Task: estimate the PBEsol result for rhombohedral In6O12W in #148 (remark: doubtful: it includes the strain energy of another functional's geometry).
Answer: E_f -1.8 eV per atom

Q: What does r²SCAN give for a S(Te)× center (site 1 of 3) in a sheet of BiS3Sb3Te3 (20-atom cell) (remark: doubtful)?
A: The ionization energy is 5.8 eV.

Q: What does HSE06 give for quartz-type germanium oxide?
A: The calculated widest DOS gap near the Fermi level E_F is 5.342 eV and the calculated gap between the highest occupied and lowest unoccupied levels is 5.342 eV.
As measured, it has a band gap of 6.6 eV (hexagonal, quartz type).

Task: estimate the r²SCAN result for a (10-10) slab of hexagonal AgGeSc in #189 (9.8 Å film) (remark: doubtful: it includes the strain energy of another functional's geometry).
Answer: surface energy 1.5 J/m2

Task: estimate the PBEsol result for the (010) surface of TaNbO5 in P21/m (9.6 Å film).
Answer: mean nearest-neighbour distance 1.878 Å, z_max − z_min of the slab's atomic positions 8.586 Å and shortest interatomic distance d_min 1.782 Å

Task: estimate the PBEsol result for trigonal PdSeTe in #156.
Answer: lattice parameter along the a axis 3.900 Å and cell parameter along the c axis 4.867 Å

Task: estimate the PBEsol result for a (11-20) slab of rhombohedral As3Cd4Rb in #166 (4.5 Å film).
Answer: mean nearest-neighbour distance 2.706 Å, z_max − z_min of the slab's atomic positions 3.058 Å and shortest interatomic distance d_min 2.549 Å

Task: estimate the PBEsol result for the (010) surface of WRuO4 in Cmmm (10.3 Å film).
Answer: calculated band gap 0.0 eV

Task: estimate the LDA result for TiIrO4 in Cmmm.
Answer: E_f -2.3 eV per atom

Task: estimate the r²SCAN result for orthorhombic Al4Co2NiPt in #38.
Answer: mean density of states in a window of roughly ±0.4 eV centred on E_F 0.242 states/eV per atom, spin polarization around the Fermi energy 19.46 % and largest atomic spin magnetic moment 1.172 Bohr magnetons

Task: estimate the LDA result for a (100) slab of tetragonal As2Pd2Sr in #139 (8.7 Å film).
Answer: mean density of states in a window of roughly ±0.2 eV centred on E_F 0.408 states/eV per atom

Q: What does LDA give for a (10-10)-oriented film of iron monosilicide (about 7 Å thick, with Pb for the outermost Si)?
A: The net spin moment is 0.6 μB/atom.

Task: estimate the PBEsol result for trigonal AlHfN2ScZr3 in #156.
Answer: D_calc 6.827 g/cm^3, mean nearest-neighbour distance 2.453 Å, lattice parameter along the a axis 3.225 Å, cell parameter along the c axis 14.91 Å, average distance d_avg from Hf to the 3 nearest atoms 2.221 Å and average distance d_avg from Zr to the 3 nearest atoms 2.255 Å

Q: What does SCAN give for a neutral Ni vacancy in delta-Al3Ni2 in P-3m1 (30-atom cell)?
A: The mean density of states in a window of roughly ±0.4 eV centred on E_F is 0.307 states/eV per atom.

Q: What does PBE give for hexagonal AsPTa2 in #187 (remark: doubtful)?
A: The mean carrier speed at the Fermi energy is 3.172 10⁵ m/s.

Q: What does PET-OMat-S (machine-learned potential) give for a (001) slab of C54-titanium disilicide (10.6 Å film)?
A: The surface energy is 1.7 J/m2.

Task: estimate the SevenNet-l3i5 (machine-learned potential) result for trigonal FeMnNi in #156.
Answer: B_0 208 GPa

Task: estimate the r²SCAN+D3(BJ)-ATM result for a Sb(Si) center in monoclinic C2GeSi2Sn in #8 (1 in 10).
Answer: energy of substitution 2.5 eV

Q: What does WC give for a Cu(Co) center (site 2 of 2) in tetragonal Co2PdPtSi2 in #115 (12.5% Cu)?
A: The mean density of states in a window of roughly ±0.4 eV centred on E_F is 0.424 states/eV per atom.

Task: estimate the LDA result for a (001) slab of orthorhombic Mo2Si6W in #21 (19.7 Å film) (remark: doubtful: it includes the strain energy of another functional's geometry).
Answer: surface energy 2.4 J/m2

Q: What does LDA give for a Sn(Se)× center (site 3 of 3) in trigonal S5Se3Sn4 in #156 (36-atom cell, from the pure elements)?
A: The ΔE_f is 1.2 eV.

Task: estimate the PBE0 result for an As(Se) center (next to 3 Ti) in trigonal S2Se2TiZr in #156 (12.5% As) (remark: doubtful).
Answer: cell spin magnetic moment 0.500 Bohr magnetons and largest atomic spin magnetic moment 0.037 Bohr magnetons

Task: estimate the r²SCAN result for tetragonal Ba6O10SiSn in #121.
Answer: cell volume per atom 18 Å^3/atom

Q: What does r²SCAN+D3(BJ) give for a (110) slab of aluminum arsenide (6.0 Å film)?
A: The EA is 5.0 eV.
When AlAs (zincblende, F-43m) is measured, the electron affinity is 3.5 eV (298 K).

Q: What does PBE give for an O(N) center in rock-salt scandium mononitride (12.5% O)?
A: The lattice parameter along the a axis is 4.501 Å, the average distance from the dopant site to its 6 nearest neighbors is 2.278 Å and the volumetric strain based on volume per atom is -0.638 %.

Task: estimate the PBEsol result for Sb substituting for Pt in K2PtCl4 in P4/mmm (1 in 4).
Answer: cell spin magnetic moment 1 Bohr magnetons and largest atomic spin magnetic moment 0.269 Bohr magnetons

Q: What does LDA give for a (100) slab of orthorhombic MoTaW in #42 (4.7 Å film)?
A: The surface energy is 3.9 J/m2.

Q: What does r²SCAN give for P substituting for O (site 3 of 3) in TlVO3 in Pbcm (1 in 24) (remark: doubtful: it includes the strain energy of another functional's geometry)?
A: The energy of substitution is 4.9 eV.

Q: What does rev-vdW-DF2 give for a (110) slab of fluorite-type Al2Cu (10.1 Å film)?
A: The work function Φ is 4.7 eV.

Task: estimate the optB88-vdW result for a (0001) slab of ilmenite LN (4.7 Å film).
Answer: ionization energy 6.9 eV

Task: estimate the PBE+D3(BJ) result for a freestanding sheet of boehmite (AlHO2) in #36 (3 layers).
Answer: ionization energy 5.7 eV

Task: estimate the rVV10 result for a (100) slab of Cu2Sb-type manganese aluminum germanide (5.8 Å film) (remark: doubtful: it includes the strain energy of another functional's geometry).
Answer: surface energy 1.5 J/m2